First-principles data

Compound, Symmetry, Functional, g(E_F) [per eV per atom]
BiPd2Sc5, I4/mcm, DFT-r2SCAN, 0.64